DFT results

## wurtzite aluminium nitride, Ge-on-Al substitution next to a vacancy on the Al sublattice, charge +1, spin 3/2, about Cs symmetry, nucleus: Al with 4 N at 1.87 to 1.88 Å, 1.88 Å from the atom with the most spin, mean of 2 alike
r2SCAN on HSE06 geometries results
remark: the sign means little, as η is near 1
quadrupole coupling constant CQ(²⁷Al): -2.68 MHz